According to r2SCAN, InP [F-43m] (in shear on (110) along [001], other stresses relaxed) has a deformation energy (21% strain in shear) of 167.7 meV atom⁻¹, a deformation energy (24.5% strain in shear) of 232.9 meV atom⁻¹, a deformation energy (26.2% strain in shear) of 275.0 meV atom⁻¹, a deformation energy (27.1% strain in shear) of 296.8 meV atom⁻¹ and a deformation energy (28% strain in shear) of 335.7 meV atom⁻¹. According to r2SCAN, an ordered alloy with Ga on 1 of 6 Al sites in AlN [P63mc] (wurtzite structure, neutral Al5GaN6 cell of symmetry P31m, in shear on (10-10) along [-12-10], other stresses relaxed) has a deformation energy (1.4% strain in shear) of 0.9 meV atom⁻¹, a deformation energy (3.5% strain in shear) of 5.3 meV atom⁻¹, a deformation energy (7% strain in shear) of 21.0 meV atom⁻¹, a deformation energy (10.5% strain in shear) of 46.2 meV atom⁻¹, a deformation energy (14% strain in shear) of 79.7 meV atom⁻¹ and a deformation energy (17.5% strain in shear) of 119.9 meV atom⁻¹. At the r2SCAN level, Si [Fd-3m] (under uniaxial tension along [100], all other stress components relaxed) shows an energy relative to the unstrained structure at 30% tensile strain of 678.5 meV atom⁻¹ and an energy relative to the unstrained structure at 32.5% tensile strain of 758.0 meV atom⁻¹. According to r2SCAN, W [Im-3m] (under uniaxial tension along [210], all other stress components relaxed) has an energy relative to the unstrained structure at 15% tensile strain of 316.9 meV atom⁻¹. At the r2SCAN level, Si3N4 [P63/m] (β-Si3N4-type structure, in tension along [10-11], other stresses relaxed) shows an energy relative to the unstrained structure at 1% tensile strain of 1.1 meV atom⁻¹, an energy relative to the unstrained structure at 2.5% tensile strain of 6.7 meV atom⁻¹, an energy relative to the unstrained structure at 5% tensile strain of 26.8 meV atom⁻¹, an energy relative to the unstrained structure at 7.5% tensile strain of 60.1 meV atom⁻¹, an energy relative to the unstrained structure at 10% tensile strain of 106.0 meV atom⁻¹ and an energy relative to the unstrained structure at 12.5% tensile strain of 163.8 meV atom⁻¹. At the r2SCAN level, an ordered alloy with Sb on 1 of 4 As sites in GaAs [F-43m] (neutral Ga4As3Sb cell of symmetry P-43m, in tension along [111], other stresses relaxed) shows an energy relative to the unstrained structure at 1% tensile strain of 1.0 meV atom⁻¹, an energy relative to the unstrained structure at 2.5% tensile strain of 5.9 meV atom⁻¹, an energy relative to the unstrained structure at 5% tensile strain of 22.9 meV atom⁻¹, an energy relative to the unstrained structure at 7.5% tensile strain of 49.3 meV atom⁻¹, an energy relative to the unstrained structure at 10% tensile strain of 83.4 meV atom⁻¹ and an energy relative to the unstrained structure at 12.5% tensile strain of 123.2 meV atom⁻¹. At the r2SCAN level, TiSi2 [Fddd] (C54 cell with b < a < c, fully relaxed shear deformation in the (001)[110] slip system) shows a deformation energy (21% strain in shear) of 164.1 meV atom⁻¹, a deformation energy (23.6% strain in shear) of 201.9 meV atom⁻¹, a deformation energy (24.5% strain in shear) of 215.5 meV atom⁻¹, a deformation energy (25.4% strain in shear) of 228.5 meV atom⁻¹, a deformation energy (26.2% strain in shear) of 241.0 meV atom⁻¹ and a deformation energy (28% strain in shear) of 263.8 meV atom⁻¹. According to r2SCAN, Ga2O3 [C2/m] (isostructural with β-Ga2O3, a > c > b, 104° between a and c, shear plane (100), shear direction [001], remaining stresses relaxed) has a deformation energy (21% strain in shear) of 121.8 meV atom⁻¹, a deformation energy (21.9% strain in shear) of 131.4 meV atom⁻¹ and a deformation energy (22.3% strain in shear) of 136.1 meV atom⁻¹. At the r2SCAN level, Al [Fm-3m] (isotropic in-plane tensile strain, (100) orientation, out-of-plane lattice spacing optimized) shows an energy relative to the unstrained crystal at 0.8% in-plane biaxial strain of 0.9 meV atom⁻¹, an energy relative to the unstrained crystal at 2% in-plane biaxial strain of 5.4 meV atom⁻¹, an energy relative to the unstrained crystal at 4% in-plane biaxial strain of 20.1 meV atom⁻¹, an energy relative to the unstrained crystal at 6% in-plane biaxial strain of 41.5 meV atom⁻¹, an energy relative to the unstrained crystal at 8% in-plane biaxial strain of 68.6 meV atom⁻¹ and an energy relative to the unstrained crystal at 9% in-plane biaxial strain of 83.5 meV atom⁻¹. At the r2SCAN level, TaN [P-6m2] (WC-type structure, in tension along [10-10], other stresses relaxed) shows an energy relative to the unstrained structure at 1% tensile strain of 1.9 meV atom⁻¹, an energy relative to the unstrained structure at 2.5% tensile strain of 12.0 meV atom⁻¹, an energy relative to the unstrained structure at 5% tensile strain of 47.1 meV atom⁻¹, an energy relative to the unstrained structure at 7.5% tensile strain of 102.3 meV atom⁻¹, an energy relative to the unstrained structure at 10% tensile strain of 174.6 meV atom⁻¹ and an energy relative to the unstrained structure at 12.5% tensile strain of 260.8 meV atom⁻¹. At the r2SCAN level, an ordered alloy with In substituting for 1 of 6 Ga atoms in GaN [P63mc] (hexagonal wurtzite, P31m-symmetric Ga5InN6 cell with no net charge, stretched along [0001], free of lateral and shear stress) shows an energy relative to the unstrained structure at 13.8% tensile strain of 192.5 meV atom⁻¹ and an energy relative to the unstrained structure at 15% tensile strain of 219.5 meV atom⁻¹. According to r2SCAN, Pd2Al3 [P-3m1] (D513 structure, in tension along [0001], other stresses relaxed) has an energy relative to the unstrained structure at 15% tensile strain of 155.7 meV atom⁻¹, an energy relative to the unstrained structure at 17.5% tensile strain of 194.1 meV atom⁻¹, an energy relative to the unstrained structure at 20% tensile strain of 231.7 meV atom⁻¹ and an energy relative to the unstrained structure at 22.5% tensile strain of 267.5 meV atom⁻¹.